Simulation summary

Within hybrid DFT (HSE06), potassium hexachloroplumbate in P-31m, no. 162 is found to have a computed minimum direct band gap of 2.79 eV.
Within r2SCAN+rVV10, Bi2Te2S in C2/m, no. 12 is found to have a magnetic moment per atom of 0.00 μB per atom.
kalsilite KAlSiO4 in P31c, no. 159 was studied in DFT (r2SCAN), where its E_f equals -3.02 eV per atom. Experimentally, K2Al2Si2O8 (phase not stated) has a formation enthalpy of -4217.1 kJ/mol (298 K).
Within r2SCAN+rVV10, Ba5Hf5Ge2S19 in P21, no. 4 is found to have a magnetic moment per atom of 0.00 μB per atom.
Within r2SCAN+rVV10, La3Ac3B2N7 in Cm, no. 8 is found to have a mass per unit volume of 8.16 g cm⁻³, a formation energy ΔE_cp relative to the most competing phases of 19 meV per atom, a cohesive energy of 6.19 eV per atom and a N(E_F) of 0.07 per eV per atom.
NbRe in Pm-3m, no. 221 was studied in PBEsol with the coupling to phonons, where its linear specific heat coefficient equals 1.35 mJ/(mol K²).
Within DFT (r2SCAN), Ca8Pd7 in Pm-3m, no. 221 is found to have a mass per unit volume of 5.12 g cm⁻³, a formation energy ΔE_cp relative to the most competing phases of 28 meV per atom, a cohesive energy of 3.65 eV per atom and a N(E_F) of 0.39 per eV per atom.
Within hybrid DFT (HSE06), Ra2P2Se6 in R-3m, no. 166 is found to have a computed minimum direct band gap of 2.02 eV and a computed E_gap with SO coupling of 1.71 eV.